Computed values

formula; system; theory; remark; ground-state QTAIM charge of O [e]
amorphous SiO2 surface with OH at an areal density of 4.1 nm⁻²; "O atom (in a molecule with no bond to the surface; bonded to C; accepting 2 H bonds from O) of intact adsorbed MeCHO, adsorbate coverage of 0.69 per nm²"; r²SCAN on r²SCAN+rVV10 geometries; "one small patch, and a learned potential made the glass; the surface is metastable, as it has a lower form; at best metastable, as a reacted form is lower"; -1.18